When Zr8FeNi3 (P422) is calculated with MACE-MPA-0 (machine-learned potential), the compression modulus is 119 GPa.